{"compound": "Au at the Cu Σ11 (113) symmetric tilt GB with [1-10] tilt axis (fcc)", "system": "solute swapped for a Cu atom 2.2 Å from the plane of the boundary, one per 0.85 nm² of boundary area", "method": "r2SCAN", "remark": "this method missed its lab check", "segregation energy from a substitutional site in bulk Cu (negative if bound) [eV]": -0.07}